monoclinic EuV(PO4)2 (C2/m) was studied in r2SCAN+U, where its site moments (Eu) equals 6.33 μB and its site moments (V) equals 1.23 μB.

CrIrTe4 (C2/m) was studied in r2SCAN+rVV10, where its elastic constant (C46) equals -4.4 GPa.

Within r²SCAN, LuAl3C3 (P63/mmc) is found to have a bulk over shear modulus of 1.13, a longitudinal sound speed of 8.11 km/s, a transverse sound speed of 5.16 km/s, a mean sound speed of 5.67 km/s, a Debye temperature of 736 K and a minimum lattice thermal conductivity of 1.9 W/(m K).

rhombohedral Sr2CuO2F (R-3m) was studied in r²SCAN, where its electron mass (in the ab plane) equals 1.1 m_e and its electron mass (along c) equals 0.60 m_e.

triclinic C9H9N3O2S2 (P-1) was studied in r2SCAN + spin-orbit coupling, where its valence spin splitting equals 0.00 meV, its valence spin splitting coefficient α equals 0.00 eV Å, its conduction spin splitting equals 0.00 meV and its conduction spin splitting coefficient α equals 0.00 eV Å.

Within r2SCAN+rVV10, RaCa2As2 (P-3m1) is found to have a volume of 33.8 Å³ per atom.

monoclinic V3Ni5Sb5 (C2) was studied in r2SCAN shifted to the HSE06 gap, where its refractive index at long wavelengths equals 4.89, its electronic permittivity equals 23.9, its refractive index at 589 nm equals 4.67, its birefringence at long wavelengths equals 0.078, its birefringence at 589 nm equals 0.825 and its onset of direct absorption at 1 per μm equals 1.01 eV.

Within r2SCAN + spin-orbit coupling, monoclinic C10H21ClN2O (P21) is found to have a valence spin splitting of 0.00 meV and a conduction spin splitting of 0.00 meV.

Th2Au3Zn (Imm2) was studied in r²SCAN, where its unscreened plasma energy of free electrons equals 3.99 eV, its least unscreened plasma energy over polarisations equals 3.32 eV, its lowest plasmon equals 13.35 eV, its plasmonic quality −ε1/ε2 at 633 nm equals 0.37, its sunlight absorbed by an opaque piece equals 37 % and its daylight through a 10 nm film equals 26 %.

monoclinic Zn4SiS6 (Cc) was studied in r²SCAN, where its nearest neighbours (Si–S) equals 2.09 Å and its nearest neighbours (Zn–S) equals 2.34 Å.

Within r²SCAN, rhombohedral In6AsO12 (R-3) is found to have an elastic constant (C11) of 193 GPa, an elastic constant (C12) of 95.7 GPa, an elastic constant (C13) of 83.2 GPa, an elastic constant (C33) of 228 GPa, an elastic constant (C44) of 54.7 GPa and an elastic constant (C14) of -5.3 GPa.

Within r2SCAN+rVV10 shifted to the HSE06 gap, cubic Fr2KEuBr6 (Fm-3m) is found to have a direct absorption at 589 nm of 11 per μm and an efficiency of an ideal solar cell 0.5 μm thick by direct absorption of 23.0 %.

MoNi12Cu3 (P4/mmm) was studied in r²SCAN, where its states at the Fermi level equals 0.79 per eV per atom.

orthorhombic La2RhSe (Cmcm) was studied in r2SCAN+rVV10, where its unscreened plasma energy of free electrons equals 3.40 eV, its least unscreened plasma energy over polarisations equals 1.27 eV, its lowest plasmon equals 11.15 eV, its sunlight absorbed by an opaque piece equals 54 %, its daylight through a 10 nm film equals 35 % and its width of hyperbolic range equals 0.00 eV.

Within r²SCAN, tetragonal MgRhGe (P4/nmm) is found to have a field gradient Vzz (Mg) of -1.34 ×10²¹ V/m², a field gradient's asymmetry (Mg) of 0.00, a quadrupole coupling size (Mg) of 6.46 MHz, a highest NQR line (Mg) of 1.94 MHz, a field gradient Vzz (Rh) of 1.03 ×10²¹ V/m² and a field gradient's asymmetry (Rh) of 0.00.

monoclinic Cd4GeS6 (Cc) was studied in r²SCAN, where its bulk modulus equals 40 GPa.